Simulation summary

Task: estimate the TPSS result for C54 TiGe2 (Fddd).
Answer: density of electronic states g(E) within roughly 0.2 eV on either side of the Fermi level 0.351 states/eV per atom

Task: estimate the DFT (PBE) result for PtAg2H2 (Immm) (+1.5% [010] uniaxial strain).
Answer: density of electronic states g(E) within roughly 0.2 eV on either side of the Fermi level 0.140 states/eV per atom

Task: estimate the r2SCAN meta-GGA result for nickel(II) selenide (P4/nmm) (constrained to the CuSe lattice).
Answer: density of electronic states g(E) within roughly 0.2 eV on either side of the Fermi level 1.274 states/eV per atom and average Fermi velocity 3.046 10⁵ m/s

Task: estimate the DFT (PBEsol) result for AuInS2 (P3m1).
Answer: density of electronic states g(E) within roughly 0.2 eV on either side of the Fermi level 0.190 states/eV per atom

Task: estimate the DFT (PBEsol) result for MnPdGe (P-62m) (constrained to the TiPdGe lattice).
Answer: density of electronic states g(E) within roughly 0.2 eV on either side of the Fermi level 0.471 states/eV per atom, electron spin polarization in an energy window around E_F -40.56 % and largest atomic spin magnetic moment 3.494 μB

Q: What does DFT (PBE) give for LiCaCu4 (Cmmm) (biaxial ε_∥ = +1.5%, (100) plane)?
A: The density of electronic states g(E) within roughly 0.2 eV on either side of the Fermi level is 0.395 states/eV per atom, the strain energy is 1.810 meV atom⁻¹ and the average in-plane stress (tensile positive) is 1.228 GPa.

Task: estimate the r2SCAN meta-GGA result for Ti2S3Se (P3m1).
Answer: density of electronic states g(E) within roughly 0.2 eV on either side of the Fermi level 0.160 states/eV per atom

Task: estimate the PBE+D3(BJ) result for TiSnS4 (P2/m) (at a pressure of 4 GPa).
Answer: density of electronic states g(E) within roughly 0.2 eV on either side of the Fermi level 0.160 states/eV per atom